Calculated properties

gaseous GaH2Br, name: bromodihydridogallium by binary-encounter-Bethe (BEB) theory on G0W0 levels//ωB97X-D3(BJ) (remark: not checked against measurements) => electron-impact ionization rate coefficient (Maxwellian electrons, kT = 2 eV) 2.5e-16 m³/s, electron-impact ionization rate coefficient (Maxwellian electrons, kT = 3 eV) 2.1e-15 m³/s, electron-impact ionization rate coefficient (Maxwellian electrons, kT = 5 eV) 1.4e-14 m³/s, electron-impact ionization rate coefficient (Maxwellian electrons, kT = 10 eV) 6.5e-14 m³/s
gaseous HfCl2(NMe2)2, name: dichlorobis(dimethylamido)hafnium by binary-encounter-Bethe (BEB) theory on G0W0 levels//ωB97X-D3(BJ) (remark: not checked against measurements) => electron-impact ionization rate coefficient (Maxwellian electrons, kT = 2 eV) 7.6e-16 m³/s, electron-impact ionization rate coefficient (Maxwellian electrons, kT = 3 eV) 6.1e-15 m³/s, electron-impact ionization rate coefficient (Maxwellian electrons, kT = 5 eV) 3.9e-14 m³/s, electron-impact ionization rate coefficient (Maxwellian electrons, kT = 10 eV) 2e-13 m³/s
gaseous Rh(O2CH), name: (formato)rhodium by binary-encounter-Bethe (BEB) theory on G0W0 levels//ωB97X-D3(BJ) (remark: not checked against measurements) => electron-impact ionization rate coefficient (Maxwellian electrons, kT = 2 eV) 4.7e-16 m³/s, electron-impact ionization rate coefficient (Maxwellian electrons, kT = 3 eV) 3.4e-15 m³/s, electron-impact ionization rate coefficient (Maxwellian electrons, kT = 5 eV) 1.9e-14 m³/s, electron-impact ionization rate coefficient (Maxwellian electrons, kT = 10 eV) 9e-14 m³/s
gaseous In(vinyl)2, name: divinylindium by binary-encounter-Bethe (BEB) theory on G0W0 levels//ωB97X-D3(BJ) (remark: not checked against measurements) => electron-impact ionization rate coefficient (Maxwellian electrons, kT = 2 eV) 9e-16 m³/s, electron-impact ionization rate coefficient (Maxwellian electrons, kT = 3 eV) 5.3e-15 m³/s, electron-impact ionization rate coefficient (Maxwellian electrons, kT = 5 eV) 2.8e-14 m³/s, electron-impact ionization rate coefficient (Maxwellian electrons, kT = 10 eV) 1.2e-13 m³/s
gaseous TePh2, name: diphenyltellurium by binary-encounter-Bethe (BEB) theory on G0W0 levels//ωB97X-D3(BJ) (remark: not checked against measurements) => electron-impact ionization rate coefficient (Maxwellian electrons, kT = 2 eV) 2e-15 m³/s, electron-impact ionization rate coefficient (Maxwellian electrons, kT = 3 eV) 1.2e-14 m³/s, electron-impact ionization rate coefficient (Maxwellian electrons, kT = 5 eV) 6.1e-14 m³/s, electron-impact ionization rate coefficient (Maxwellian electrons, kT = 10 eV) 2.7e-13 m³/s
gaseous TaCl2Br3, name: tribromodichlorotantalum by binary-encounter-Bethe (BEB) theory on G0W0 levels//ωB97X-D3(BJ) (remark: not checked against measurements) => electron-impact ionization rate coefficient (Maxwellian electrons, kT = 2 eV) 6.2e-16 m³/s, electron-impact ionization rate coefficient (Maxwellian electrons, kT = 3 eV) 5.5e-15 m³/s, electron-impact ionization rate coefficient (Maxwellian electrons, kT = 5 eV) 3.7e-14 m³/s, electron-impact ionization rate coefficient (Maxwellian electrons, kT = 10 eV) 1.8e-13 m³/s
gaseous Ta(NtBu)(NEt2), name: (tert-butylimido)(diethylamido)tantalum by binary-encounter-Bethe (BEB) theory on G0W0 levels//ωB97X-D3(BJ) (remark: not checked against measurements) => electron-impact ionization rate coefficient (Maxwellian electrons, kT = 2 eV) 3.1e-15 m³/s, electron-impact ionization rate coefficient (Maxwellian electrons, kT = 3 eV) 1.5e-14 m³/s, electron-impact ionization rate coefficient (Maxwellian electrons, kT = 5 eV) 6.7e-14 m³/s, electron-impact ionization rate coefficient (Maxwellian electrons, kT = 10 eV) 2.8e-13 m³/s
gaseous HfCp(OMe)3, name: (cyclopentadienyl)trimethoxohafnium by binary-encounter-Bethe (BEB) theory on G0W0 levels//ωB97X-D3(BJ) (remark: not checked against measurements) => electron-impact ionization rate coefficient (Maxwellian electrons, kT = 2 eV) 9.2e-16 m³/s, electron-impact ionization rate coefficient (Maxwellian electrons, kT = 3 eV) 6.9e-15 m³/s, electron-impact ionization rate coefficient (Maxwellian electrons, kT = 5 eV) 4.2e-14 m³/s, electron-impact ionization rate coefficient (Maxwellian electrons, kT = 10 eV) 2.2e-13 m³/s
gaseous IrCp(NH3), name: ammine(cyclopentadienyl)iridium by binary-encounter-Bethe (BEB) theory on Hartree-Fock orbitals with an ωB97M-V threshold (remark: not checked against measurements) => electron-impact ionization rate coefficient (Maxwellian electrons, kT = 2 eV) 2.6e-15 m³/s
gaseous AlCl2(NiPr2), name: dichloro(diisopropylamido)aluminium by binary-encounter-Bethe (BEB) theory on G0W0 levels//ωB97X-D3(BJ) (remark: not checked against measurements) => electron-impact ionization rate coefficient (Maxwellian electrons, kT = 2 eV) 5.7e-16 m³/s, electron-impact ionization rate coefficient (Maxwellian electrons, kT = 3 eV) 5.1e-15 m³/s, electron-impact ionization rate coefficient (Maxwellian electrons, kT = 5 eV) 3.6e-14 m³/s, electron-impact ionization rate coefficient (Maxwellian electrons, kT = 10 eV) 2e-13 m³/s
gaseous WSCl2, name: dichlorosulfidotungsten by binary-encounter-Bethe (BEB) theory on G0W0 levels//ωB97X-D3(BJ) (remark: not checked against measurements; a ground state's spin is unsure) => electron-impact ionization rate coefficient (Maxwellian electrons, kT = 2 eV) 4.9e-16 m³/s, electron-impact ionization rate coefficient (Maxwellian electrons, kT = 3 eV) 4e-15 m³/s, electron-impact ionization rate coefficient (Maxwellian electrons, kT = 5 eV) 2.5e-14 m³/s, electron-impact ionization rate coefficient (Maxwellian electrons, kT = 10 eV) 1.2e-13 m³/s
gaseous TeO2F2, name: difluorodioxotellurium by binary-encounter-Bethe (BEB) theory on G0W0 levels//ωB97X-D3(BJ) (remark: not checked against measurements) => electron-impact ionization rate coefficient (Maxwellian electrons, kT = 2 eV) 4.6e-17 m³/s, electron-impact ionization rate coefficient (Maxwellian electrons, kT = 3 eV) 6.2e-16 m³/s, electron-impact ionization rate coefficient (Maxwellian electrons, kT = 5 eV) 6e-15 m³/s, electron-impact ionization rate coefficient (Maxwellian electrons, kT = 10 eV) 4.2e-14 m³/s
gaseous Mo(CO)3(PH3), name: tricarbonyl(phosphine)molybdenum by binary-encounter-Bethe (BEB) theory on G0W0 levels//ωB97X-D3(BJ) (remark: not checked against measurements) => electron-impact ionization rate coefficient (Maxwellian electrons, kT = 2 eV) 1.4e-15 m³/s, electron-impact ionization rate coefficient (Maxwellian electrons, kT = 3 eV) 7.6e-15 m³/s, electron-impact ionization rate coefficient (Maxwellian electrons, kT = 5 eV) 3.7e-14 m³/s, electron-impact ionization rate coefficient (Maxwellian electrons, kT = 10 eV) 1.6e-13 m³/s
gaseous LaHCl2, name: dichlorohydridolanthanum by binary-encounter-Bethe (BEB) theory on G0W0 levels//ωB97X-D3(BJ) (remark: not checked against measurements) => electron-impact ionization rate coefficient (Maxwellian electrons, kT = 2 eV) 5.1e-16 m³/s, electron-impact ionization rate coefficient (Maxwellian electrons, kT = 3 eV) 4e-15 m³/s, electron-impact ionization rate coefficient (Maxwellian electrons, kT = 5 eV) 2.4e-14 m³/s, electron-impact ionization rate coefficient (Maxwellian electrons, kT = 10 eV) 1.1e-13 m³/s